ωB97M-V/SMD//B3LYP-D4 predicts that the second transition state in the aqueous cleavage of the Ti-O bond of Ti(OSiH3)2(OH)-OSiH3 (a cluster model of a silicate of Ti) by HF2⁻ (3 further explicit waters, etchant at 1 mol/L, a path on which the metal first binds the new group; at this point: Ti-F forms) has a WBI of the Ti–O bond to the leaving group of 1, a partial charge on the central Ti from IAO population analysis of 1.52 e, an IAO charge q(O) of the leaving atom of -0.85 e and a WBI(Ti–F, forming) of 0.06.